Computed values

| Compound | Case | Theory | Remark | Average cation Bader charge in cation layer 7 [e] | Average cation Bader charge in cation layer 8 [e] |
|---|---|---|---|---|---|
| RuAl(110)/Pca2_1-Hf<sub>0.5</sub>Zr<sub>0.5</sub>O<sub>2</sub>(001)/RuAl(110) heterostructure under short-circuit boundary conditions | 8 cation planes thick, ordered alloy, CsCl-type RuAl strained to fit the film, abrupt single-domain model, polarization counted from cubic fluorite, with 1/2 F added for each outermost cation at its top interface, polarized toward the top interface, planes counted from the interface that the polarization points away from | r2SCAN+rVV10 | not checked against measurements | 2.67 | 2.48 |
| short-circuited W(110)/ZrO<sub>2</sub>(001)/W(110) capacitor with a polar Pca2_1 film | 8 cation planes thick, bcc W strained to fit the film, abrupt single-domain model, polarization counted from cubic fluorite, with 1 O removed for each outermost cation at its top interface, polarized toward the top interface, planes counted from the interface that the polarization points away from | r2SCAN+rVV10 | not checked against measurements | 2.66 | 1.92 |